Relaxed structures from a DFT study of In on As's site near the interface of HfO2 on In-terminated InAs(001)

They can include metastable forms and reference structures, such as a clean host or a free molecule. Learned potentials proposed many of the starting structures, and made any amorphous part.

A periodic cell (As39H2Hf42In49O95, charge +4), relaxed in r2SCAN:
227
Lattice="12.2171 0 0 0 12.2171 0 -0.5656 0.4822 28.2393" pbc="T T T"
In 0.274 9.705 0.023
In 11.858 2.759 0.142
In 2.776 0.473 0.365
In 9.286 11.894 0.56
In 2.709 6.613 0.728
As 1.205 4.619 1.611
As 4.591 8.091 1.719
As 10.866 8.072 1.707
As 10.432 1.597 1.929
As 7.391 10.74 1.854
As 1.585 10.984 1.938
As 5.028 2.144 2.05
In 6.667 3.967 2.94
In 2.898 3.355 3.211
In 12.065 6.209 3.209
In 9.134 9.33 3.291
In -0.068 0.179 3.416
In 6.176 0.181 3.447
In 3.049 9.425 3.446
In 5.826 6.741 3.574
In 9.308 3.093 3.729
As 1.489 1.778 4.825
As 1.411 7.791 4.753
As 4.417 4.86 4.855
As 10.58 10.883 4.888
As 4.544 10.975 4.945
As 10.666 4.858 4.987
As 7.638 7.928 4.954
As 7.563 1.69 5.109
In 2.935 0.237 6.423
In -0.077 9.319 6.361
In 0.022 3.266 6.452
In 5.937 3.305 6.508
In 9.045 6.31 6.502
In 2.884 6.414 6.467
In 6.068 9.462 6.489
In 9.17 0.129 6.577
As 10.611 7.843 7.936
As 4.508 7.882 7.916
As 1.456 10.84 7.886
As 10.687 1.745 7.953
As 4.406 1.762 7.97
As 7.49 4.819 7.974
As 1.426 4.853 8.005
As 7.595 10.881 8.077
In 9.099 3.279 9.41
In -0.073 12.325 9.442
In 5.953 0.218 9.464
In 2.926 3.303 9.531
In 5.96 6.355 9.512
In 2.975 9.356 9.491
In -0.131 6.37 9.554
In 9.114 9.276 9.575
As 1.373 1.705 10.933
As 7.533 1.77 10.851
As 10.504 4.837 11.004
As 4.404 4.881 11.036
As 10.744 10.744 11.023
As 4.517 10.848 11.006
As 7.5 7.807 11.082
As 1.43 7.884 11.062
In 9.019 12.293 12.203
In -0.205 3.211 12.411
In 6.058 3.344 12.364
In 2.92 12.395 12.403
In 6.032 9.366 12.65
In 8.992 6.295 12.654
In 2.856 6.353 12.652
In 0.08 9.387 12.795
As 4.548 1.729 13.716
As 10.28 1.733 13.732
As 1.353 4.594 14.037
As 7.778 10.854 13.957
As 7.356 4.753 14.182
As 10.681 7.674 14.153
As 4.331 7.967 14.189
As 1.597 11.099 14.243
In 6.034 12.383 15.144
In 11.875 0.437 15.272
In 3.135 3.167 15.334
In 8.573 2.806 15.474
In 11.635 5.566 15.488
In 5.545 6.098 15.534
In 9.476 9.459 15.637
In 3.25 9.711 15.945
O 11.168 10.781 15.972
O 10.194 4.151 16.084
O 5.151 10.82 16.211
O 3.942 4.874 16.292
O 6.637 1.724 16.498
O 2.906 1.754 16.785
O -0.05 1.956 16.794
H 8.351 9.32 16.912
O 9.447 1.753 17.12
O 1.616 9.212 17.298
O 8.552 6.539 17.478
O 11.008 8.319 17.525
O -0.328 5.321 17.678
O 5.625 6.377 17.677
Hf -0.217 10.086 17.677
Hf 10.792 3.217 17.776
O 4.144 9.026 17.834
Hf 1.51 1.631 18.085
Hf 5.683 10.356 18.135
Hf 5.815 1.769 18.308
Hf 3.986 5.272 18.256
O 0.864 11.893 18.31
Hf 10.325 6.68 18.387
O 7.528 11.427 18.423
O 10.151 10.883 18.492
O 4.809 3.412 18.628
O 4.89 12.239 18.566
Hf 9.077 0.495 18.687
O 2.4 3.915 18.746
O 7.02 8.918 18.736
O 2.354 6.484 18.755
Hf 7.209 6.883 18.817
O 9.767 4.575 19.094
Hf 2.592 8.615 19.076
O 0.169 3.058 19.196
O 7.547 1.976 19.26
Hf 0.808 5.13 19.468
O 10.047 2.108 19.587
Hf 8.685 9.955 19.588
O 0.453 9.546 19.655
O 2.627 1.266 19.767
O 7.191 5.036 19.812
O 9.091 7.735 19.756
O 2.895 10.513 19.799
O 11.752 6.792 19.936
Hf 8.466 3.5 20.217
O 4.258 7.821 20.244
O 5.363 10.331 20.243
Hf 3.479 3.125 20.387
Hf 1.192 11.404 20.408
Hf 4.216 11.991 20.515
O 5.042 1.739 20.569
O 4.565 5.109 20.566
O 9.027 11.803 20.57
O 11.755 12.509 20.566
O 6.839 7.324 21.036
Hf 11.515 2.35 21.069
O 2.126 4.968 21.089
O 1.711 7.767 21.197
Hf -0.169 8.347 21.212
O 10.165 9.499 21.184
O -0.361 4.482 21.4
Hf 5.527 8.835 21.537
Hf 3.346 6.601 21.642
O 7.625 9.73 21.613
Hf 6.436 5.322 21.728
O 1.249 2.517 21.834
O 9.608 3.201 21.912
Hf 8.736 7.883 21.874
O 2.583 12.088 21.862
O 6.802 3.337 21.96
O 8.545 5.738 22.036
Hf 10.503 11.496 21.993
O 5.615 12.096 22.112
O 0.316 10.385 22.151
O 3.751 2.886 22.42
O 10.671 7.319 22.547
Hf 5.495 1.859 22.634
O 3.782 8.675 22.635
O 11.09 1.186 22.664
Hf 10.373 5.078 22.733
O 5.143 6.493 22.766
Hf 1.321 4.418 22.896
Hf 7.157 11.264 23.146
O 8.902 12.285 23.076
Hf 2.262 1.355 23.222
O 2.902 5.571 23.47
O 5.97 9.574 23.577
Hf 9.587 1.944 23.77
O -0.015 5.616 23.797
O 8.467 8.117 23.869
O 10.68 10.593 23.998
O 4.042 0.957 24.089
O 6.77 1.062 24.097
O 10.902 3.516 24.053
O 0.817 12.563 24.192
O 1.794 3.074 24.348
Hf 0.568 10.528 24.266
Hf 4.039 9.17 24.548
O 6.412 5.138 24.65
O 9.657 5.736 24.619
O 0.211 8.53 24.622
Hf 4.572 5.968 24.738
Hf 10.418 7.794 24.709
O 8.339 3.074 24.936
O 2.589 10.591 24.866
O 7.835 10.684 24.978
O 2.945 7.598 25.172
O 5.416 7.72 25.339
O 10.385 0.923 25.369
Hf 7.167 8.736 25.396
Hf 11.351 4.812 25.657
Hf 9.643 11.185 25.787
Hf 8.016 4.937 25.881
Hf 3.836 12.184 25.92
Hf 7.062 1.817 25.955
O 5.01 10.468 25.962
Hf 0.087 0.964 26.101
O 3.994 4.487 26.121
Hf 1.153 7.365 26.069
O 9.606 9.058 26.079
O 1.152 5.323 26.228
O 11.328 6.834 26.217
O -0.136 11.089 26.213
O 2.178 1.172 26.295
Hf 2.148 3.588 26.262
O 0.049 3.08 26.432
O 5.162 1.476 26.549
O 7.946 6.895 26.459
O 8.175 0.471 26.793
O 9.907 4.38 27.009
O 6.875 3.607 27.062
H 2.808 6.636 27.393
O 7.071 9.245 27.39
In 4.864 3.252 27.739
O 0.958 8.498 27.706
O 10.001 11.057 27.82
In 8.8 8.146 27.92
O 3.687 11.744 27.921
O 0.025 1.168 28.093
O 2.652 2.974 28.089
In 5.302 10.251 28.121

A periodic cell (As39H2Hf42In49O95, charge +4), relaxed in r2SCAN:
227
Lattice="12.2171 0 0 0 12.2171 0 -0.5656 0.4822 28.2393" pbc="T T T"
O 0.828 0.719 -0.002
In 12.039 2.784 0.174
In 5.351 2.089 0.28
In 8.488 6.878 0.392
In 9.225 11.936 0.416
In 2.685 6.526 0.745
In 7.665 3.982 0.838
In 2.579 11.986 0.768
As 10.562 7.904 1.613
As 1.129 4.646 1.693
As 10.418 1.578 1.813
As 4.463 8.063 1.813
As 7.315 10.808 1.778
As 0.979 10.353 1.958
As 4.076 1.258 2.339
In 11.839 6.205 3.216
In 8.979 9.292 3.229
In 2.683 3.271 3.308
In 11.999 12.221 3.372
In 8.995 2.912 3.55
In 2.762 9.243 3.51
In 5.6 6.61 3.624
In 5.933 12.134 3.565
As 4.3 4.708 4.842
As 10.37 4.707 4.842
As 1.249 1.645 4.854
As 1.205 7.608 4.865
As 7.496 7.818 4.89
As 10.386 10.798 4.892
As 7.33 1.588 5.01
As 4.307 10.723 5.051
In 2.768 0.148 6.441
In 11.946 3.155 6.4
In 11.957 9.236 6.365
In 5.816 3.22 6.457
In 2.742 6.183 6.456
In 8.895 6.205 6.455
In 5.901 9.232 6.528
In 8.924 12.27 6.512
As 10.456 1.629 7.938
As 4.272 1.696 7.943
As 4.307 7.702 7.944
As 10.442 7.74 7.924
As 1.281 10.755 7.894
As 1.205 4.696 7.978
As 7.338 4.738 7.96
As 7.405 10.77 8.038
In 8.947 3.219 9.415
In 11.978 12.26 9.436
In 5.804 12.356 9.444
In 2.77 3.213 9.514
In 5.824 6.251 9.537
In 11.963 6.294 9.537
In 2.82 9.266 9.48
In 8.967 9.204 9.554
As 7.395 1.687 10.839
As 1.221 1.634 10.929
As 4.235 4.805 11.042
As 10.374 4.782 10.988
As 10.596 10.671 11.013
As 4.368 10.777 10.974
As 7.361 7.747 11.067
As 1.282 7.822 11.073
In 8.879 12.223 12.235
In 11.903 3.184 12.421
In 5.949 3.304 12.352
In 2.788 12.328 12.402
In 8.888 6.26 12.646
In 5.934 9.357 12.637
In 2.749 6.334 12.693
In -0.045 9.357 12.82
As 4.464 1.654 13.668
As 10.19 1.675 13.72
As 1.231 4.576 14.035
As 7.712 10.749 13.988
As 7.319 4.684 14.139
As 10.551 7.652 14.176
As 4.271 7.96 14.179
As 1.484 11.062 14.265
In 6 12.363 15.118
In 11.782 0.455 15.337
In 3.111 3.183 15.259
In 8.527 2.727 15.509
In 11.517 5.555 15.519
In 5.6 6.125 15.497
In 9.484 9.339 15.88
In 3.249 9.736 15.962
O 11.084 10.8 16.041
O 10.071 4.149 16.121
O 3.928 4.931 16.067
O 5.147 10.831 16.227
O 6.7 1.716 16.42
O 2.788 1.725 16.633
O -0.11 2.035 16.767
H 8.125 9.372 16.932
O 9.463 1.702 17.167
O 1.595 9.274 17.313
O 10.878 8.394 17.547
O 5.646 6.366 17.643
O 8.454 6.595 17.65
O 11.8 5.398 17.681
Hf -0.219 10.164 17.738
Hf 10.731 3.248 17.817
O 4.166 9.062 17.818
Hf 1.486 1.724 18.017
Hf 3.9 5.327 18.078
Hf 5.705 10.392 18.179
Hf 5.857 1.845 18.255
O 4.724 3.397 18.311
O 0.814 11.97 18.26
Hf 10.255 6.743 18.51
O 7.552 11.426 18.521
O 4.932 12.315 18.491
O 2.31 3.946 18.554
O 10.14 10.919 18.609
O 2.325 6.571 18.693
Hf 9.099 0.521 18.783
Hf 7.098 6.853 18.991
O 6.933 8.917 19.025
O 9.76 4.629 19.14
Hf 2.613 8.704 19.084
O 7.574 2.065 19.24
O 0.135 3.122 19.182
Hf 0.802 5.199 19.419
O 10.05 2.156 19.629
O 2.608 1.299 19.683
O 0.495 9.659 19.664
Hf 8.663 9.998 19.726
O 2.938 10.623 19.747
O 9.051 7.808 19.884
O 11.791 6.906 19.953
O 4.392 5.149 20.061
O 7.268 5.13 20.1
Hf 3.495 3.257 20.231
O 4.382 7.94 20.195
Hf 8.485 3.529 20.299
O 5.376 10.497 20.251
O 5.069 1.93 20.427
Hf 1.27 11.551 20.383
Hf 4.276 12.162 20.457
O 11.765 12.564 20.55
O 9.017 11.894 20.738
O 2.171 4.961 20.988
Hf 11.571 2.418 21.072
O 1.872 7.897 21.107
Hf -0.024 8.458 21.243
O 10.251 9.582 21.228
O -0.255 4.578 21.362
Hf 3.488 6.554 21.421
O 6.911 7.365 21.508
Hf 5.639 8.953 21.505
O 7.705 9.821 21.721
O 1.271 2.562 21.798
O 2.695 12.196 21.837
O 5.853 12.393 21.913
O 7.004 3.325 22.025
O 9.747 3.291 21.965
Hf 8.905 8.02 22.026
Hf 10.598 11.56 22.043
O 8.897 5.924 22.092
O 0.448 10.499 22.143
O 3.762 2.965 22.287
Hf 6.925 5.355 22.292
O 5.029 5.68 22.527
Hf 5.543 2.016 22.583
O 10.897 7.489 22.625
O 11.202 1.222 22.681
Hf 10.61 5.16 22.762
O 4.223 8.143 22.785
Hf 1.454 4.508 22.866
Hf 2.348 1.493 23.193
Hf 7.19 11.457 23.154
O 2.774 5.912 23.346
O 5.636 10.154 23.262
O 9.063 12.311 23.416
O 0.131 5.695 23.809
Hf 9.837 2.027 23.904
O 8.711 8.175 24.027
O 10.874 10.65 23.983
O 4.114 1.101 24.113
O 6.713 1.126 24.123
O 11.119 3.576 24.095
O 1.016 0.459 24.292
O 1.89 3.188 24.305
O 6.874 5.418 24.344
Hf 0.746 10.639 24.301
Hf 4.576 6.173 24.448
Hf 4.287 9.312 24.544
O 9.895 5.807 24.653
O 0.483 8.622 24.651
O 8.397 3.123 24.842
Hf 10.695 7.886 24.764
O 2.784 10.681 24.775
O 5.804 7.891 25.047
O 7.851 10.583 24.988
O 3.273 7.695 25.296
O 10.63 1.04 25.482
O 4.175 4.585 25.482
Hf 9.689 11.311 25.593
Hf 11.638 4.849 25.68
Hf 7.488 8.646 25.692
Hf 8.342 5.006 25.776
Hf 7.045 1.979 25.923
Hf 3.89 12.285 25.935
O 5.096 10.534 26.042
Hf 1.415 7.391 26.055
O 10.02 9.24 26.113
Hf 0.342 1.036 26.232
Hf 2.55 3.687 26.247
O 1.418 5.365 26.171
O 11.593 6.861 26.219
O 0.127 11.147 26.241
O 2.42 1.427 26.42
O 0.292 3.147 26.538
O 8.192 0.633 26.634
O 8.167 6.867 26.569
O 5.258 1.458 26.76
O 10.096 4.404 26.96
O 7.154 3.786 27.059
H 2.92 6.69 27.448
O 6.912 8.954 27.646
O 10.009 11.267 27.647
O 1.011 8.462 27.699
In 11.521 9.779 27.836
O 3.525 11.565 27.859
O 3.244 3.789 28.065
In 5.188 10.164 28.168

A periodic cell (As39H2Hf42In49O95, charge +4), relaxed in r2SCAN:
227
Lattice="12.2171 0 0 0 12.2171 0 -0.5656 0.4822 28.2393" pbc="T T T"
O 0.832 0.761 0.033
In 11.991 2.78 0.223
In 9.296 11.852 0.449
In 2.892 0.192 0.652
In 2.574 6.699 0.886
As 1.204 4.609 1.693
As 10.404 1.554 1.847
As 4.545 8.103 1.807
As 10.899 8.084 1.778
As 7.382 10.747 1.809
As 4.573 1.612 2.096
As 1.436 10.787 2.056
In 2.869 3.29 3.291
In 11.955 6.132 3.276
In 9.063 9.292 3.294
In 12.054 0.111 3.423
In 5.996 12.182 3.521
In 5.656 6.639 3.637
In 2.909 9.288 3.566
In 9.181 2.828 3.75
As 1.395 1.706 4.842
As 10.478 4.718 4.929
As 4.377 4.753 4.882
As 1.291 7.65 4.856
As 7.57 7.813 4.907
As 10.482 10.829 4.914
As 7.381 1.57 5.066
As 4.431 10.791 5.071
In -0.113 3.182 6.447
In 12.037 9.257 6.39
In 2.85 0.175 6.459
In 5.882 3.238 6.496
In 2.815 6.237 6.484
In 8.953 6.224 6.509
In 6 9.28 6.546
In 9.009 12.279 6.558
As 10.565 1.651 7.943
As 10.517 7.761 7.944
As 1.366 10.77 7.905
As 4.339 1.71 7.977
As 1.306 4.743 8.021
As 7.405 4.742 7.995
As 4.397 7.744 7.954
As 7.497 10.781 8.085
In 9.024 3.209 9.418
In -0.168 12.262 9.444
In 2.834 3.223 9.549
In 2.888 9.276 9.501
In 5.867 12.36 9.464
In 5.872 6.262 9.552
In 12.012 6.305 9.564
In 9.033 9.205 9.588
As 7.467 1.684 10.849
As 1.273 1.636 10.949
As 10.418 4.785 11.004
As 10.67 10.673 11.033
As 4.426 10.783 11.003
As 4.302 4.806 11.069
As 7.417 7.742 11.09
As 1.339 7.825 11.088
In 8.961 12.228 12.222
In 11.925 3.173 12.415
In 6.008 3.288 12.351
In 2.829 12.325 12.41
In 5.957 9.321 12.643
In 2.778 6.316 12.694
In 8.928 6.254 12.663
In -0.009 9.33 12.832
As 4.505 1.651 13.675
As 10.211 1.682 13.751
As 1.237 4.563 14.04
As 7.728 10.774 13.965
As 7.346 4.673 14.157
As 10.568 7.65 14.22
As 4.277 7.95 14.195
As 1.504 11.064 14.275
In 6.01 12.346 15.118
In 3.094 3.138 15.232
In 11.803 0.434 15.328
In 8.519 2.709 15.517
In 11.517 5.517 15.515
In 5.588 6.087 15.469
In 9.388 9.442 15.741
In 3.223 9.736 15.943
O 3.902 4.901 16.046
O 11.043 10.81 16.063
O 10.063 4.125 16.155
O 5.161 10.8 16.219
O 6.7 1.691 16.444
O 2.747 1.693 16.625
O -0.144 2.018 16.796
H 8.237 9.356 17.031
O 9.426 1.677 17.214
O 1.549 9.267 17.321
O 5.602 6.331 17.629
O 8.429 6.53 17.633
O 10.877 8.382 17.612
O 11.784 5.369 17.697
Hf -0.279 10.132 17.741
Hf 10.702 3.217 17.84
O 4.112 9.069 17.815
Hf 1.458 1.709 18.017
Hf 3.851 5.296 18.037
Hf 5.678 10.364 18.16
Hf 5.836 1.825 18.258
O 4.683 3.368 18.294
O 0.783 11.961 18.303
O 2.264 3.917 18.539
Hf 10.233 6.714 18.478
O 4.9 12.293 18.48
O 7.524 11.396 18.551
O 2.287 6.541 18.719
O 10.121 10.941 18.665
Hf 9.061 0.513 18.825
Hf 7.062 6.789 18.96
O 6.879 8.863 19.014
Hf 2.558 8.695 19.067
O 0.098 3.095 19.235
O 9.742 4.599 19.171
O 7.54 2.051 19.276
Hf 0.757 5.166 19.428
O 2.564 1.292 19.705
O 10.01 2.128 19.68
O 0.45 9.649 19.691
Hf 8.633 9.947 19.682
O 9.011 7.767 19.848
O 2.885 10.598 19.773
O 4.346 5.124 20.027
O 11.746 6.868 19.971
O 7.212 5.081 20.086
Hf 3.476 3.238 20.204
O 4.329 7.91 20.169
O 5.327 10.462 20.232
Hf 8.46 3.518 20.329
O 5.042 1.907 20.408
Hf 1.215 11.542 20.38
Hf 4.228 12.131 20.432
O 11.685 12.523 20.581
O 8.916 11.834 20.829
O 2.125 4.892 20.994
Hf 11.528 2.381 21.112
O 1.829 7.871 21.106
Hf -0.068 8.416 21.237
O 10.218 9.535 21.239
O -0.305 4.561 21.422
Hf 3.43 6.511 21.355
Hf 5.609 8.898 21.45
O 6.867 7.294 21.497
O 7.668 9.728 21.643
O 2.652 12.185 21.848
O 1.2 2.546 21.882
O 5.798 12.353 21.866
O 9.725 3.227 22.03
O 6.975 3.301 22.034
O 8.866 5.833 22.048
Hf 8.874 7.937 21.951
Hf 10.563 11.513 22.074
O 0.389 10.494 22.196
O 3.729 2.919 22.264
Hf 6.88 5.317 22.322
Hf 5.516 1.98 22.545
O 4.962 5.61 22.489
O 10.846 7.432 22.64
O 11.221 1.159 22.736
Hf 10.553 5.111 22.823
O 4.203 8.076 22.769
Hf 1.385 4.491 22.884
Hf 7.228 11.414 22.97
Hf 2.343 1.475 23.191
O 5.641 10.104 23.206
O 2.682 5.935 23.294
O 9.068 12.286 23.445
Hf 9.86 1.982 23.943
O 0.075 5.682 23.88
O 8.618 8.101 23.935
O 6.733 1.083 24.015
O 4.106 1.097 24.122
O 10.818 10.578 24.086
O 11.132 3.539 24.157
O 1.978 3.222 24.343
Hf 4.454 6.26 24.336
Hf 0.707 10.64 24.329
O 1.039 0.479 24.372
O 6.844 5.369 24.363
Hf 4.226 9.332 24.477
O 9.804 5.761 24.703
Hf 10.584 7.858 24.75
O 0.378 8.629 24.687
O 2.741 10.677 24.725
O 7.793 10.571 24.831
O 8.427 3.067 24.917
O 5.657 7.849 25.046
O 3.134 7.752 25.262
O 10.614 0.962 25.541
Hf 7.386 8.666 25.509
O 4.046 4.832 25.603
Hf 9.588 11.23 25.634
Hf 11.548 4.869 25.74
Hf 7.084 1.801 25.839
Hf 8.207 4.933 25.902
Hf 3.877 12.259 25.931
O 5.07 10.503 25.968
Hf 1.309 7.442 26.086
O 9.637 9.09 26.106
Hf 0.308 1.029 26.275
Hf 2.432 3.709 26.284
O 1.33 5.414 26.283
O 11.476 6.901 26.264
O 0.242 11.156 26.325
O 2.429 1.459 26.567
O 0.28 3.171 26.562
O 8.059 6.851 26.565
O 8.207 12.666 26.641
O 5.299 1.339 26.686
O 6.904 3.564 26.993
O 10.021 4.384 27.01
O 7.129 9.209 27.459
H 2.893 6.725 27.561
In 4.774 5.835 27.683
O 1.023 8.523 27.74
O 10.074 11.121 27.679
O 3.594 11.545 27.843
O 3.475 3.907 27.963
In 8.867 8.119 28.026
In 5.301 10.205 28.116
In 5.269 2.856 28.22
In -0.279 10.199 28.216

A periodic cell (As39H2Hf42In49O95, charge +4), relaxed in r2SCAN:
227
Lattice="12.2171 0 0 0 12.2171 0 -0.5656 0.4822 28.2393" pbc="T T T"
O 1.204 0.642 0.023
In 0.508 2.567 0.549
In 9.385 11.872 0.46
In 9.013 3.878 0.563
In 2.892 6.531 0.676
In 3.064 0.032 0.898
As 10.915 8.04 1.714
As 10.69 1.485 1.823
As 1.437 4.674 1.826
As 4.69 8.025 1.752
As 7.457 10.781 1.801
As 4.713 1.652 2.117
As 1.489 10.609 2.095
In 12.037 6.168 3.291
In 9.119 9.281 3.258
In 3.025 3.254 3.394
In 9.236 2.994 3.464
In -0.033 12.208 3.497
In 6.148 12.24 3.545
In 5.789 6.604 3.629
In 3.064 9.172 3.556
As 1.473 1.677 4.863
As 10.561 4.712 4.892
As 4.495 4.769 4.938
As 1.389 7.637 4.878
As 7.65 7.828 4.913
As 10.533 10.78 4.927
As 7.571 1.672 4.974
As 4.524 10.8 5.012
In -0.068 3.17 6.424
In -0.104 9.239 6.404
In 2.94 0.144 6.454
In 6.015 3.222 6.481
In 2.885 6.219 6.519
In 9.037 6.213 6.481
In 6.062 9.302 6.532
In 9.088 12.326 6.512
As 4.426 1.708 7.947
As 10.622 1.661 7.948
As 4.458 7.768 7.949
As 10.576 7.751 7.944
As 1.428 10.772 7.908
As 1.347 4.723 8.017
As 7.482 4.759 7.994
As 7.565 10.82 8.048
In 9.071 3.215 9.423
In -0.118 12.263 9.44
In 2.893 3.207 9.523
In 5.924 6.27 9.54
In 2.935 9.275 9.507
In 5.92 12.356 9.458
In -0.16 6.293 9.566
In 9.073 9.22 9.559
As 7.496 1.7 10.847
As 1.314 1.645 10.941
As 4.331 4.817 11.045
As 10.45 4.793 11.012
As 10.696 10.685 11.022
As 4.461 10.796 11.003
As 1.369 7.832 11.085
As 7.451 7.765 11.078
In 8.986 12.241 12.214
In 6.018 3.295 12.341
In 11.953 3.173 12.412
In 2.851 12.328 12.408
In 5.973 9.321 12.643
In 2.801 6.316 12.684
In 8.94 6.263 12.657
In 0.001 9.332 12.82
As 4.502 1.674 13.674
As 10.209 1.708 13.747
As 1.24 4.582 14.04
As 7.723 10.806 13.954
As 7.324 4.699 14.154
As 10.565 7.67 14.212
As 4.28 7.959 14.197
As 1.496 11.078 14.264
In 5.995 12.363 15.12
In 3.081 3.149 15.236
In 11.788 0.446 15.321
In 8.484 2.733 15.504
In 11.498 5.53 15.5
In 5.554 6.088 15.495
In 9.355 9.463 15.714
In 3.188 9.745 15.933
O 11.015 10.824 16.042
O 10.036 4.146 16.136
O 3.884 4.895 16.086
O 5.131 10.82 16.212
O 6.64 1.712 16.461
O 2.7 1.71 16.626
O -0.196 2.027 16.802
H 8.212 9.363 17.006
O 9.361 1.714 17.212
O 1.501 9.278 17.31
O 8.378 6.555 17.618
O 10.832 8.396 17.611
O 11.728 5.389 17.684
O 5.549 6.345 17.655
Hf -0.325 10.146 17.727
Hf 10.648 3.241 17.831
O 4.058 9.093 17.812
Hf 1.41 1.735 18.017
Hf 3.819 5.286 18.083
Hf 5.624 10.387 18.153
Hf 5.773 1.83 18.269
O 4.628 3.371 18.345
O 0.725 11.978 18.299
Hf 10.18 6.729 18.463
O 7.469 11.417 18.541
O 4.836 12.303 18.497
O 2.21 3.916 18.562
O 10.069 10.957 18.642
O 2.231 6.542 18.711
Hf 9.007 0.525 18.813
Hf 7.021 6.83 18.952
O 6.843 8.893 18.967
Hf 2.5 8.705 19.059
O 0.031 3.13 19.231
O 9.671 4.607 19.166
O 7.473 2.04 19.296
Hf 0.706 5.193 19.408
O 2.505 1.277 19.696
O 9.954 2.138 19.681
O 0.382 9.659 19.677
Hf 8.586 9.964 19.671
O 8.964 7.775 19.849
O 2.828 10.594 19.785
O 11.682 6.864 19.966
O 4.269 5.114 20.093
O 7.146 5.084 20.058
O 4.252 7.907 20.158
O 5.271 10.469 20.235
Hf 3.367 3.233 20.271
Hf 8.402 3.51 20.326
Hf 1.158 11.555 20.366
O 4.945 1.905 20.46
Hf 4.161 12.134 20.451
O 11.638 12.543 20.602
O 8.884 11.846 20.802
O 2.021 4.943 21.008
Hf 11.467 2.405 21.108
O 1.738 7.894 21.101
Hf -0.159 8.432 21.222
O 10.149 9.553 21.242
Hf 3.324 6.553 21.386
O 6.781 7.318 21.392
Hf 5.521 8.916 21.447
O -0.406 4.559 21.474
O 7.602 9.744 21.625
O 1.185 2.556 21.804
O 2.574 12.2 21.847
O 5.736 12.34 21.902
O 9.63 3.242 22.035
O 6.882 3.317 22.014
Hf 8.784 7.953 21.956
O 8.72 5.85 22.117
Hf 10.514 11.533 22.07
Hf 6.717 5.337 22.171
O 0.324 10.48 22.182
O 3.666 2.968 22.327
O 4.846 5.726 22.522
Hf 5.44 1.975 22.576
O 10.748 7.429 22.628
O 11.125 1.222 22.735
O 4.057 8.183 22.725
Hf 1.265 4.526 22.89
Hf 10.43 5.108 22.851
Hf 7.171 11.405 22.987
Hf 2.253 1.488 23.209
O 2.582 5.928 23.347
O 5.658 10.04 23.27
O 9.016 12.274 23.414
O -0.073 5.658 23.947
O 8.51 8.156 23.935
O 4.069 1.062 24.039
Hf 9.741 1.972 23.955
O 6.706 1.107 24.065
O 10.765 10.555 24.09
O 0.88 0.43 24.279
O 1.7 3.184 24.303
O 10.925 3.57 24.252
O 6.627 5.384 24.279
Hf 0.671 10.603 24.302
Hf 4.369 6.174 24.435
Hf 4.145 9.293 24.479
O 9.659 5.814 24.706
Hf 10.511 7.884 24.742
O 0.303 8.598 24.684
O 2.702 10.702 24.73
O 8.311 3.123 24.95
O 7.751 10.647 24.864
O 5.559 7.816 25.055
O 3.041 7.723 25.227
O 10.572 0.943 25.514
O 4.009 4.601 25.538
Hf 7.245 8.758 25.49
Hf 9.567 11.24 25.64
Hf 8.003 5.089 25.695
Hf 11.352 4.839 25.845
Hf 7.036 1.835 25.888
Hf 3.862 12.284 25.884
O 5.064 10.474 25.952
Hf 1.23 7.364 26.063
O 9.563 9.097 26.098
Hf 0.318 0.989 26.226
O 2.378 1.449 26.231
Hf 2.358 3.701 26.207
O 1.157 5.339 26.276
O 11.353 6.897 26.277
O 0.24 11.135 26.311
O 7.873 6.908 26.55
O 5.206 1.478 26.638
O 8.179 0.498 26.679
O 0.063 3.108 26.659
O 9.67 4.579 27.08
O 6.888 3.676 27.155
H 2.933 6.595 27.326
O 7.122 9.275 27.454
O 1.054 8.431 27.726
O 10.123 11.125 27.663
O 3.647 11.602 27.82
O 3.049 3.689 28.025
In 8.834 8.138 27.971
In 4.999 3.082 28.085
In 5.324 10.239 28.116
In -0.229 10.121 28.184
